First-principles data

Q: What does GGA-PBE give for TaTi2Ge2Si4 [P2]?
A: The mean density of states in a window of roughly ±0.4 eV centred on E_F is 0.335 states/eV per atom and the mixing enthalpy with respect to C222 Ta3Ge2Si4 and C222 Ti3Ge2Si4 is -20.51 meV/atom.

Task: estimate the r2SCAN+D3(BJ) result for ordered HfSSe0.5Te0.5 [P3m1].
Answer: mean density of states in a window of roughly ±0.4 eV centred on E_F 0.167 states/eV per atom

Task: estimate the PBE+D3(BJ) result for a neutral C vacancy in C2As2Te [P-3m1] (35-atom cell).
Answer: mean density of states in a window of roughly ±0.4 eV centred on E_F 0.229 states/eV per atom

Task: estimate the LDA result for a lead-for-indium substitution in In2 Mn1 O6 Ti1 [P-6m2] (1 in 6).
Answer: mean density of states in a window of roughly ±0.4 eV centred on E_F 0.226 states/eV per atom, degree of spin polarisation around E_F -15.33 %, net spin magnetic moment per cell 10.75 Bohr magnetons and maximum local spin moment 3.209 Bohr magnetons

Task: estimate the GFN1-xTB (tight binding) result for neutral sulfur on the tungsten site in Mo1 Nb1 S8 W2 [P-6m2] (36-atom cell) (remark: doubtful: it relaxed to a cell whose proportions differ from the given one's by over 8%).
Answer: mean density of states in a window of roughly ±0.4 eV centred on E_F 0.358 states/eV per atom

Q: What does GGA-PBE give for O8 Pt1 Ru3 [Cmmm] (remark: doubtful: the average over energy may be far from the value at the Fermi level itself, and can even change the other way)?
A: The mean density of states in a window of roughly ±0.4 eV centred on E_F is 0.509 states/eV per atom.

Task: estimate the optB88-vdW result for a tantalum-for-niobium substitution in C1 N2 Nb1 W2 [Cm] (16.7% Ta) (remark: doubtful).
Answer: mean density of states in a window of roughly ±0.4 eV centred on E_F 0.288 states/eV per atom

Task: estimate the r²SCAN result for Al2 B4 Mn3 V1 [Cm].
Answer: mean density of states in a window of roughly ±0.4 eV centred on E_F 0.398 states/eV per atom and mixing enthalpy with respect to Cmmm Mn2AlB2 and Cmmm V2AlB2 5.416 meV/atom

Task: estimate the r²SCAN result for Pt4GeSi3 [P21/m].
Answer: mean density of states in a window of roughly ±0.4 eV centred on E_F 0.246 states/eV per atom

Task: estimate the r2SCAN+D4 result for a neutral indium monovacancy in Au4 In2 Rb1 [I4/mcm] (28-atom cell).
Answer: mean density of states in a window of roughly ±0.4 eV centred on E_F 0.301 states/eV per atom

Task: estimate the BLYP result for Sn substituting for Ag in Ag [Fm-3m] (1 in 27) (remark: doubtful).
Answer: mean density of states in a window of roughly ±0.4 eV centred on E_F 0.258 states/eV per atom

Task: estimate the LDA result for a neutral tantalum self-interstitial in TaC (tantalum carbide) [P6_3mc] (32-atom cell).
Answer: mean density of states in a window of roughly ±0.4 eV centred on E_F 0.403 states/eV per atom

Task: estimate the r²SCAN result for PtS2 [Pa-3].
Answer: mean density of states in a window of roughly ±0.4 eV centred on E_F 0.623 states/eV per atom

Task: estimate the GGA-PBEsol result for a cobalt-for-nickel substitution in Hf1 Ni2 Si2 [I4/mmm] (1 in 10).
Answer: mean density of states in a window of roughly ±0.4 eV centred on E_F 0.557 states/eV per atom

Q: What does GGA-PBEsol give for a bismuth-for-tantalum substitution (3-fold site) in C1 N2 Ta3 [Amm2] (8.33% Bi)?
A: The mean density of states in a window of roughly ±0.4 eV centred on E_F is 0.286 states/eV per atom.

Q: What does SCAN give for an antimony-for-tungsten substitution in S4 Ta1 W1 [P-6m2] (1 in 4) (remark: doubtful)?
A: The mean density of states in a window of roughly ±0.4 eV centred on E_F is 0.428 states/eV per atom.

Task: estimate the GGA-PBEsol result for Rh1 Si3 Th1 [I4mm].
Answer: mean density of states in a window of roughly ±0.4 eV centred on E_F 0.379 states/eV per atom

Task: estimate the GGA-PBE result for N substituting for B (site 1 of 2) in ScNbB2 [Pmn21] (1 in 16).
Answer: mean density of states in a window of roughly ±0.4 eV centred on E_F 0.508 states/eV per atom

Q: What does AM05 give for a neutral silicon monovacancy (next to 3 C) in ordered Si2.5Ge0.5C2 [Cm] (30-atom cell)?
A: The mean density of states in a window of roughly ±0.4 eV centred on E_F is 0.089 states/eV per atom.

Q: What does revPBE give for C15 LaRu2 [Fd-3m]?
A: The mean density of states in a window of roughly ±0.4 eV centred on E_F is 1.362 states/eV per atom.

Q: What does GGA-PBEsol give for a gallium-for-silicon substitution in As1 Si1 Ta1 [P4/nmm] (1 in 8)?
A: The mean density of states in a window of roughly ±0.4 eV centred on E_F is 0.241 states/eV per atom.

Task: estimate the r²SCAN result for ordered Hf0.75Zr0.25N [Pm-3m].
Answer: mean density of states in a window of roughly ±0.4 eV centred on E_F 0.295 states/eV per atom

Task: estimate the LDA result for a boron-for-carbon substitution in rock-salt vanadium carbide (1 in 16).
Answer: mean density of states in a window of roughly ±0.4 eV centred on E_F 0.529 states/eV per atom

Q: What does GGA-PBE give for orthorhombic dimolybdenum carbide?
A: The mean density of states in a window of roughly ±0.4 eV centred on E_F is 0.584 states/eV per atom.

Q: What does GGA-PBEsol give for a neutral nickel monovacancy in Al3 Co1 Ir1 Ni1 [P4mm] (24-atom cell)?
A: The mean density of states in a window of roughly ±0.4 eV centred on E_F is 0.392 states/eV per atom, the degree of spin polarisation around E_F is 7.54 %, the net spin magnetic moment per cell is 1.378 Bohr magnetons and the maximum local spin moment is 0.395 Bohr magnetons.

Task: estimate the GGA-PBE result for TaMoS4 [P-6m2] (under -1.2% of biaxial strain in the (0001) plane).
Answer: mean density of states in a window of roughly ±0.4 eV centred on E_F 0.329 states/eV per atom

Task: estimate the GGA-PBE result for a silver-for-nickel substitution in C16 Zr2Ni [I4/mcm] (12.5% Ag).
Answer: mean density of states in a window of roughly ±0.4 eV centred on E_F 1.204 states/eV per atom

Task: estimate the r²SCAN result for an oxygen-for-nitrogen substitution in C1 N1 Ti2 [Pmmn] (1 in 8).
Answer: mean density of states in a window of roughly ±0.4 eV centred on E_F 0.293 states/eV per atom

Task: estimate the LDA result for a neutral C vacancy in Ta2W2CN3 [Cmm2] (32-atom cell).
Answer: mean density of states in a window of roughly ±0.4 eV centred on E_F 0.311 states/eV per atom

Task: estimate the SCAN result for a copper-for-rhodium substitution in As1 Mn1 Rh1 [P-62m] (16.7% Cu).
Answer: mean density of states in a window of roughly ±0.4 eV centred on E_F 0.470 states/eV per atom, degree of spin polarisation around E_F -11.30 %, net spin magnetic moment per cell 21 Bohr magnetons and maximum local spin moment 3.764 Bohr magnetons

Task: estimate the LDA result for a neutral N vacancy in Ga2NAs [P3m1] (36-atom cell).
Answer: mean density of states in a window of roughly ±0.4 eV centred on E_F 0.169 states/eV per atom

Q: What does GGA-PBE give for a tin-for-indium substitution in Au1 In1 Sb2 [R3m] (1 in 7)?
A: The mean density of states in a window of roughly ±0.4 eV centred on E_F is 0.599 states/eV per atom.